DFT results

According to r2SCAN+rVV10, a vertical InSe/WSi2N4 heterostructure of monolayers has an adhesion energy of 15.62 meV/Å², a d_interlayer of 3.387 angstrom and an interface dipole of 0.133 eV. According to r2SCAN+rVV10, the rhombohedral ZnTiO3 (0001)/cubic MgS (100) interface has a work of separation (WoS) of 0.68 J/m2, a shortest nearest-neighbour distance across the interface of 2.21 angstrom and an interface dipole of -0.23 eV. At the r2SCAN+rVV10 with HSE06 band edges level, Cmcm ZrSi2(010) on Fd-3m ZnGa2O4(100) (remark: this method failed a lab check: a barrier's change between two metals on one substrate) shows a Schottky barrier height for electrons of 0.36 eV and a Schottky barrier height for holes of 4.06 eV. According to r2SCAN+rVV10 with HSE06 band edges, an orthorhombic Ni3B (001)/Ruddlesden-Popper Ba2ZrS4 (001) stack (remark: this method failed a lab check: a barrier's change between two metals on one substrate) has a Schottky barrier height for electrons of -0.67 eV and a Schottky barrier height for holes of 2.03 eV. At the r2SCAN level, Ca5Ag3 on Ge(001) shows an interfacial energy γ of -0.71 J/m2. According to r2SCAN with HSE06 band edges, the NiAl/diamond (001) metal-semiconductor junction (remark: this method failed its lab check) has a Schottky barrier height for electrons of 4.46 eV and a Schottky barrier height for holes of 0.84 eV. According to r2SCAN+rVV10, Ru(0001) on LaScO3(001) (orthorhombic perovskite structure) has a vertical distance across the interface of 1.72 angstrom. According to r2SCAN+rVV10, the orthorhombic Ag3PS4 (110)/orthorhombic AlGaN2 (010) [wurtzite (10-10)] interface has a work of separation (WoS) of 1.03 J/m2, a shortest nearest-neighbour distance across the interface of 2.15 angstrom and an interface dipole of 0.17 eV. According to r2SCAN+rVV10, CuZn(110) on Y2SiO5(001) (X2 oxyorthosilicate structure) has a vertical distance across the interface of 2.44 angstrom. At the r2SCAN+rVV10 level, Au (111)/1L α-In2Se3 (tetrahedral In down) shows a W_ad (unrelaxed) of 0.518 J/m2, an out-of-plane spacing between the 2D layer and the electrode of 2.842 angstrom, a contact work function of 5.192 eV and a shift of the vacuum level caused by the 2D overlayer of 0.657 eV. At the r2SCAN level, In_Si at the B-type NiSi2/Si(111) interface (1.95×10¹⁴ per cm²) (remark: an idealized interface; this method failed its lab check) shows a segregation energy relative to bulk silicon of -0.81 eV, an interfacial segregation energy relative to bulk NiSi2 of -0.10 eV, a transfer energy from bulk Si to bulk NiSi2 of -0.70 eV and a dopant-induced shift of the electron Schottky barrier of 0.03 eV. According to r2SCAN+rVV10 with HSE06 band edges, Fm-3m ScS(100) on Fm-3m NaF(100) (remark: this method failed a lab check: a barrier's change between two metals on one substrate) has a Schottky barrier height for electrons of 2.71 eV and a Schottky barrier height for holes of 6.12 eV. According to r2SCAN, the interface between crystalline CrPd and HfSiO4, with 4.5 interfacial O atoms per nm² (remark: a learned potential made the glass; this method failed its lab check) has an effective metal work function of 5.215 eV. At the r2SCAN with hybrid band edges level, amorphous Be0.6P0.4O1.6 on SiGe3 (remark: a learned potential made the glass; this method failed its lab check) shows a conduction band step from the semiconductor to the insulator of 4.428 eV and a valence band step from the insulator to the semiconductor of 4.246 eV. According to r2SCAN+rVV10, Pnma YAlO3(100) on C2/c LiTa3O8(110) has a work of separation (WoS) of 1.82 J/m2, a shortest nearest-neighbour distance across the interface of 1.86 angstrom and an interface dipole of -1.46 eV. At the r2SCAN+rVV10 level, Cr (110) bonded to Li2O (111) shows a vertical distance across the interface of 2.76 angstrom.